| Formula | Symmetry | Case | Theory | avg. 1NN radial relaxation around the defect (+ outward, − inward) [Å] | Maximum atomic displacement in the host lattice [Å] |
|---|---|---|---|---|---|
| Si2SnGeO8 | Cmm2 | neutral vacancy on the silicon sublattice (site 2 of 2), simulation box of 24 atoms | r²SCAN | 0.134 | 0.224 |